DFT results

DD-RSH-CAM predicts that an interstitial carbon atom in paratellurite (tellurium(IV) oxide) (remark: this charge state isn't settled) has a nearest-neighbor C-O distance (charge state +4) of 1.23 angstrom, a nearest-neighbor C-O distance (charge state +2) of 1.25 angstrom, a nearest-neighbor C-O distance (charge state 0) of 1.18 angstrom, a nearest-neighbor C-O distance (charge state -1) of 1.26 angstrom and a nearest-neighbor C-O distance (charge state -2) of 1.34 angstrom.

DFT-r2SCAN predicts that a carbon substitutional on hafnium in ordered Hf₀.₅Zr₀.₅O₂ [P1̄, No. 2] (an ordered alloy) has a nearest-neighbor C-O distance (charge state 0) of 1.28 angstrom, a magnitude of the C displacement from its lattice site for defect charge 0 of 1.31 angstrom, a nearest-neighbor C-O distance (charge state -1) of 1.36 angstrom and a magnitude of the C displacement from its lattice site for defect charge -1 of 1.05 angstrom.

DFT-HSE06 gives interstitial C in Dy2O3 [Ia-3] a nearest-neighbor C-O distance (charge state +4) of 1.28 angstrom, a nearest-neighbor C-O distance (charge state +2) of 1.31 angstrom, a nearest-neighbor C-O distance (charge state +1) of 1.41 angstrom, a nearest-neighbor C-O distance (charge state -1) of 1.38 angstrom and a nearest-neighbor C-O distance (charge state -2) of 1.51 angstrom.

DD-RSH-CAM predicts that a carbon substitutional on oxygen in rutile titanium(IV) oxide [P4₂/mnm, No. 136] (remark: this charge state isn't settled) has a nearest-neighbor C-O distance (charge state +6) of 1.26 angstrom, a magnitude of the C displacement from its lattice site for defect charge +6 of 2.22 angstrom, a nearest-neighbor C-Ti distance (charge state -2) of 1.88 angstrom and a magnitude of the C displacement from its lattice site for defect charge -2 of 0.02 angstrom.

DFT-r2SCAN gives a carbon substitutional on oxygen in cubic yttrium sesquioxide a nearest-neighbor C-O distance (charge state +4) of 1.30 angstrom, a magnitude of the C displacement from its lattice site for defect charge +4 of 2.23 angstrom, a nearest-neighbor C-O distance (charge state +3) of 1.40 angstrom, a magnitude of the C displacement from its lattice site for defect charge +3 of 2.18 angstrom, a nearest-neighbor C-O distance (charge state +2) of 1.34 angstrom and a magnitude of the C displacement from its lattice site for defect charge +2 of 1.22 angstrom.

DFT-r2SCAN predicts that an interstitial carbon atom in HfO₂ (hafnium(IV) oxide) [Pca2₁, No. 29] has a nearest-neighbor C-O distance (charge state +4) of 1.29 angstrom, a nearest-neighbor C-O distance (charge state 0) of 1.32 angstrom and a nearest-neighbor C-O distance (charge state -1) of 1.39 angstrom.

DD-RSH-CAM gives a carbon substitutional on yttrium in YAG (yttrium aluminium garnet) [Ia3̄d, No. 230] a nearest-neighbor C-O distance (charge state -2) of 1.26 angstrom, a magnitude of the C displacement from its lattice site for defect charge -2 of 1.21 angstrom, a nearest-neighbor C-O distance (charge state -3) of 1.40 angstrom and a magnitude of the C displacement from its lattice site for defect charge -3 of 1.26 angstrom.

DFT-r2SCAN predicts that a carbon substitutional on beryllium in wurtzite beryllium monoxide [P6₃mc, No. 186] has a nearest-neighbor C-O distance (charge state -3) of 1.38 angstrom, a magnitude of the C displacement from its lattice site for defect charge -3 of 1.79 angstrom, a nearest-neighbor C-O distance (charge state -4) of 1.46 angstrom and a magnitude of the C displacement from its lattice site for defect charge -4 of 1.75 angstrom.

DD-RSH-CAM predicts that C on O's site in α-Ga2O3 [R-3c] has a nearest-neighbor C-O distance (charge state +4) of 1.31 angstrom, a magnitude of the C displacement from its lattice site for defect charge +4 of 1.53 angstrom, a nearest-neighbor C-O distance (charge state +2) of 1.46 angstrom, a magnitude of the C displacement from its lattice site for defect charge +2 of 1.19 angstrom, a nearest-neighbor C-Ga distance (charge state -1) of 1.94 angstrom and a magnitude of the C displacement from its lattice site for defect charge -1 of 0.02 angstrom.

DD-RSH-CAM gives an interstitial carbon atom in LiNbO3-type lithium metatantalate a nearest-neighbor C-O distance (charge state +4) of 1.26 angstrom, a nearest-neighbor C-O distance (charge state 0) of 1.23 angstrom, a nearest-neighbor C-O distance (charge state -1) of 1.31 angstrom and a nearest-neighbor C-O distance (charge state -2) of 1.33 angstrom.

DFT-HSE06 predicts that C on Mg's site in MgAl2O4 spinel [Fd-3m] has a nearest-neighbor C-O distance (charge state +2) of 1.29 angstrom, a magnitude of the C displacement from its lattice site for defect charge +2 of 0.67 angstrom, a nearest-neighbor C-O distance (charge state 0) of 1.35 angstrom, a magnitude of the C displacement from its lattice site for defect charge 0 of 1.25 angstrom, a nearest-neighbor C-O distance (charge state -1) of 1.21 angstrom and a magnitude of the C displacement from its lattice site for defect charge -1 of 1.49 angstrom.

DD-RSH-CAM gives a carbon substitutional on oxygen in hafnon (hafnium(IV) silicate) a nearest-neighbor C-O distance (charge state +6) of 1.21 angstrom, a magnitude of the C displacement from its lattice site for defect charge +6 of 1.96 angstrom, a nearest-neighbor C-O distance (charge state +4) of 1.12 angstrom, a magnitude of the C displacement from its lattice site for defect charge +4 of 1.03 angstrom, a nearest-neighbor C-Si distance (charge state 0) of 1.78 angstrom and a magnitude of the C displacement from its lattice site for defect charge 0 of 0.19 angstrom.